Computed values

tetragonal NiSi3P4(102) deposited on tetragonal ZrO2(100) | r²SCAN+rVV10 | separation work: 1.57 J m-2 | minimum interfacial distance: 1.67 angstrom | interface dipole potential step ΔV: 3.04 eV
fcc Cu(100) deposited on rhombohedral NaLuS2(10-14), coincidence cell 3 | r²SCAN+rVV10 (remark: this method failed a lab check: work of separation) | separation work: 1.08 J m-2